We ran r2SCAN+rVV10 on F1 O1 Ti1 (P4/mmm) and found that its energy of formation is -3.43 eV per atom.